First-principles data

formula & system & functional & spin moment inside the atomic spheres of the silicon at 76.47 fs [μB] & spin moment inside the atomic spheres of the silicon at 93.85 fs [μB] & spin moment inside the atomic spheres of the silicon at 112.26 fs [μB] \\
\hline
pristine Si(100) in the p(2×2) asymmetric-dimer structure & recoil ejection of Si from the surface, 8.431 eV of kinetic energy imparted along the outward normal to the outermost Si, bound to the surface by 3 Si–Si bonds, 1.18 nm² supercell at 0 K, one MD run & r²SCAN molecular dynamics & 0.52 & 0.55 & 0.56 \\